formula; symmetry; method; result
cubic lithium vanadium sulfide (Li3VS4); P-43m, no. 215; r2SCAN+rVV10; volume 25.3 Å³/atom
Na4UTe5; I4/m; r2SCAN+rVV10; volume 31.3 Å³/atom
LiInSn2Br6; R3; r2SCAN+rVV10; "hole mass (in the ab plane) 0.46 m_e; hole mass (along c) 0.47 m_e"
trigonal LaSc(AsO4)2; P-3m1, no. 164; r2SCAN; "hole mass (in the ab plane) 5.4 m_e; hole mass (along c) 7.7 m_e"
La2OSe2; P21/c; r2SCAN shifted to the HSE06 gap; "refractive index at long wavelengths 2.48; electronic permittivity 6.14; refractive index at 589 nm 2.64; birefringence at long wavelengths 0.074; birefringence at 589 nm 0.093; Abbe number 12"
trigonal scandium hafnium tin carbide (ScHfSnC); P-3m1, no. 164; r2SCAN; mean interband ε2 from 800 to 2500 nm 21
monoclinic LaRh2Bi2 intermetallic; P2_1/m, no. 11; r2SCAN; "electrons per atom (filled shells, La 5d) 2.0; band centre from the Fermi level (filled shells, La 5d) -2.36 eV; electrons per atom (filled shells, La 4f) 0.2; band centre from the Fermi level (filled shells, La 4f) -1.60 eV; electrons per atom (filled shells, Rh 4d) 8.5; band centre from the Fermi level (filled shells, Rh 4d) -2.31 eV"
monoclinic calcium manganese nitride (Ca2MnN2); C2/m, no. 12; r2SCAN; "electron density of states mass 3.6 m_e; effective density of conduction states at 300 K 1.7e+20 per cm³; distance to the next conduction band of its spin 0.00 eV; hole mass 0.80 m_e; hole density of states mass 5.7 m_e; effective density of valence states at 300 K 3.4e+20 per cm³"